| Compound | Symmetry | Functional | Result |
|---|---|---|---|
| Ba2H2BrCl3 | Pm | r2SCAN | density 3.692 g/cm³; mean distance to the nearest neighbour 2.478 Å; lattice constant a 5.237 Å; lattice constant b 5.327 Å; lattice constant c 7.465 Å; β of the conventional cell 90.70 ° |
| Zr2PdPt3Si4 | C222 | r2SCAN | density 10.24 g/cm³; mean distance to the nearest neighbour 2.481 Å; lattice constant a 5.632 Å; lattice constant b 10.12 Å; lattice constant c 5.611 Å; mean distance from Pt to its 4 nearest neighbours 2.433 Å |
| Rb3Na6Sb2AsO12 | I222 | r2SCAN | density 3.791 g/cm³; mean distance to the nearest neighbour 2.076 Å; lattice constant a 5.888 Å; lattice constant b 7.620 Å; lattice constant c 17.67 Å; mean distance from Sb to its 4 nearest neighbours 1.891 Å |
| Zr3Hf3GeSi2 | P-62m | r2SCAN | density 8.896 g/cm³; mean distance to the nearest neighbour 2.770 Å; lattice constant a 7.331 Å; lattice constant c 3.761 Å; mean distance from Hf to its 12 nearest neighbours 3.040 Å |
| IrPtPd2Ge4 | Pm | r2SCAN | density 11.56 g/cm³; mean distance to the nearest neighbour 2.466 Å; lattice constant a 5.678 Å; lattice constant b 3.638 Å; lattice constant c 6.195 Å; β of the conventional cell 90.14 ° |
| Rb2GeClI3 | Immm | r2SCAN | density 3.837 g/cm³; mean distance to the nearest neighbour 3.090 Å; lattice constant a 5.252 Å; lattice constant b 5.811 Å; lattice constant c 18.71 Å; mean distance from I to its nearest neighbour 2.996 Å |
| ordered H2Al0.5In0.5Cl5 | P1 | rev-vdW-DF2 | density 2.236 g/cm³; mean distance to the nearest neighbour 1.740 Å; lattice constant a 6.505 Å; lattice constant b 6.641 Å; lattice constant c 9.617 Å; mean distance from Al to its 4 nearest neighbours 2.173 Å |
| ordered Sr0.75Ca0.25HfSb2 | R-3m | r2SCAN | density 6.984 g/cm³; mean distance to the nearest neighbour 3.018 Å; lattice constant a 8.535 Å; lattice constant c 22.51 Å; mean distance from Ca to its 6 nearest neighbours 3.243 Å; mean distance from Sr to its 6 nearest neighbours 3.275 Å |